Calculated properties

* ClF71In12P12 (#8): r2SCAN formation energy from the elements -2.60 eV atom⁻¹
* Al2SiTe (#164): r2SCAN formation energy from the elements -0.18 eV atom⁻¹
* PrTe6U (#38): r2SCAN+rVV10 formation energy from the elements -1.00 eV atom⁻¹
* BaBiCa (#139): r2SCAN+rVV10 formation energy from the elements -1.05 eV atom⁻¹